Formula	Space group	Functional	Result
sodium chromium titanium sulfide NaCrTiS₄	Cm	r²SCAN	3d orbital population per Cr atom (occupied states) 4.7; normalized first moment of the occupied Cr 3d projected density of states about the VBM -2.16 eV; 3d orbital population per Ti atom (occupied states) 2.6; 3p orbital population per S atom (occupied states) 4.7; normalized first moment of the occupied S 3p projected density of states about the VBM -2.84 eV
thallium scandium niobium chloride Tl₂ScNb₆Cl₁₈	R3̄	r²SCAN	6s orbital population per Tl atom (occupied states) 2.0; normalized first moment of the occupied Tl 6s projected density of states about the VBM -6.04 eV; 6p orbital population per Tl atom (occupied states) 0.5; normalized first moment of the occupied Tl 6p projected density of states about the VBM -5.45 eV; 3d orbital population per Sc atom (occupied states) 1.4; 4d orbital population per Nb atom (occupied states) 3.7